First-principles data

formula; space group; system; functional; result
Al3AsP2; Imm2; +2.4% biaxial strain in the (001) plane; GW (G0W0@PBE); calculated band gap Eg 1.94 eV
scandium gallium aluminum nitride ScGaAl2N4; P3m1; -1% biaxial strain in the (0001) plane; DFT-PBEsol; average volume per atom 11.5 Å3/atom
TiAl3-type Pd3Ta; -; -; DFT (r2SCAN); mean density of states in a window of roughly ±0.4 eV centred on EF 0.367 states/eV per atom
calcium germanide CaGe; Cmcm; -; PET-OMat-S (machine-learned potential); lowest zone-center optical phonon frequency (negative if imaginary) 79.04 cm⁻¹